First-principles data

Si, Hᵢ–Zn(Si) complex, charge 0, C1 but nearly Cs symmetry, local vibrational mode: the 2nd highest of 2, a bend or wag of H across its bonds to Si and Zn; r²SCAN (remark: a nearby empty level may soften the modes too much; less sure, as it changed much in a smaller cell); harmonic wavenumber: 554 cm-1; harmonic wavenumber (³⁰Si in place of ²⁸Si at a Si 1.49 Å from the defect's H): 550 cm-1
α-cristobalite SiO2(101) with 4.9 single silanols per nm², band of the skeletal bend at C bonded to Mo and O (mixed with the skeletal bend at Mo bonded to five C and O; the 2nd highest in wavenumber of 4 such; 3 modes per cell) at the reacting site after the step Mo(CO)6 → Mo(CO)5* + CO, 1.6 nm² cell; rev-vdW-DF2 (remark: such values missed their lab check in r2SCAN+rVV10; the product may have lower forms); harmonic wavenumber (intensity-weighted mean): 536 cm-1